DFT results

reaction Ru(C6H6)(tmm)* → Ru(CH2C(CH)CH2)(C6H6)* + H* on Ru(0001) precovered with 12.6 O per nm², 1.59 nm² cell, tmm: trimethylenemethane
functional: harmonic transition-state theory on optB88-vdW//rev-vdW-DF2
remark: the same calculation in rev-vdW-DF2 missed its lab check on clean surfaces' barriers; the barrier may be too low, as DFT didn't follow the whole path; any barrier to entering the layer is left out
log10 γ (reaction probability per gas-phase collision with the surface, no blocking by the layer, 300 °C): -4.4

the reaction HI* → H* + I* on Al-terminated θ-CuAl2(001) precovered with 13.7 O per nm², 1.46 nm² cell
functional: harmonic transition-state theory on RPBE//rev-vdW-DF2
remark: the layer has a lower arrangement that the search missed; the barrier may be far too high, as the path may not begin at the reactant's lowest pose; the saddle has no imaginary mode on a rigid slab; the surface itself rearranges; counts from the reactant's rearranged layer; the top may be too high, as its layer is in a higher form than the reactant's; may include a further rebuilding of the surface; the saddle is mainly another motion than the bond's breaking
log10 γ (reaction probability per gas-phase collision with the surface, no blocking by the layer, 300 °C): -20.4

the reaction MoO2Br2* → MoO2Br* + Br* on Mo(110) precovered with 10.7 H per nm², 1.12 nm² cell
functional: harmonic transition-state theory on optB88-vdW//rev-vdW-DF2
remark: the same calculation in rev-vdW-DF2 missed its lab check on clean surfaces' barriers; the layer rearranges into a higher form than its reference, and a lower one may exist; may be too fast, as any rise to the separated fragments isn't counted
log10 γ (reaction probability per gas-phase collision with the surface, no blocking by the layer, 300 °C): 0.0

breakdown of RhCl(CO)$_2$* into RhCl(CO)* and CO* on an Rh(111) surface carrying a preadsorbed Si layer of 9.9 atoms per nm², simulation cell of 1.01 nm² in the surface plane
functional: harmonic transition-state theory on optB88-vdW//rev-vdW-DF2
remark: the same calculation in rev-vdW-DF2 missed its lab check on clean surfaces' barriers; may be too fast, as any rise to the separated fragments isn't counted
log10 of the reaction probability per incident gas molecule at 300 °C: 0.0

reaction Ir(EtCp)(chd)* → Ir(chd)* + (EtCp)* on Ir(111) precovered with 1.2 (EtCp) per nm², 1.61 nm² cell, chd: 1,3-cyclohexadiene
functional: harmonic transition-state theory on rev-vdW-DF2
remark: this method missed its lab check on clean surfaces' barriers; any barrier to entering the layer is left out; DFT didn't follow the whole path; the saddle is mainly another motion than the bond's breaking; may be too fast, as any rise to the separated fragments isn't counted
log10 γ (reaction probability per gas-phase collision with the surface, no blocking by the layer, 300 °C): -2.8

the reaction Ni(CO)4* → Ni(CO)3* + CO* on Al/Ni-terminated NiAl(110) precovered with 4.3 CO per nm², 0.94 nm² cell
functional: harmonic transition-state theory on optB88-vdW//rev-vdW-DF2
remark: the same calculation in rev-vdW-DF2 missed its lab check on clean surfaces' barriers; any barrier to entering the layer is left out; may be too fast, as any rise to the separated fragments isn't counted
log10 γ (reaction probability per gas-phase collision with the surface, no blocking by the layer, 300 °C): -1.6

elementary step O$_2$* → 2 O* on the Si termination of tetragonal MoSi$_2$(112) at a precoverage of 12.1 O nm⁻², simulation cell of 1.24 nm² in the surface plane
functional: harmonic transition-state theory on optB88-vdW//rev-vdW-DF2
remark: the same calculation in rev-vdW-DF2 missed its lab check on clean surfaces' barriers; the layer has a lower arrangement that the search missed; the surface itself rearranges; the layer rearranges into a higher form than its reference, and a lower one may exist; may include a further rebuilding of the surface; the path may rise further; any barrier to entering the layer is left out; only an estimate, as no saddle converged
log10 γ (reaction probability per gas-phase collision with the surface, no blocking by the layer, 300 °C): 0.0